Task: estimate the r²SCAN result for the (001) surface of Sc2Ti2N3 [C2/m] (ending in Ti over N).
Answer: surface energy γ 2.2 J m-2

Q: What does r²SCAN give for the Ba₂LaAg₅S₆ (010) surface [#12] (Ba₂LaAg₅S₆-terminated, with Ba₂LaAg₅S₆ beneath)?
A: The surface energy γ is 0.7 J m-2.

Task: estimate the r²SCAN result for the TbZn (110) surface [#221] (TbZn-terminated, with TbZn beneath).
Answer: surface energy γ 1.1 J m-2

Q: What does r²SCAN give for the Tb₃Tl₅ (110) surface [#63] (Tl-terminated, with Tb beneath)?
A: The surface energy γ is 0.8 J m-2.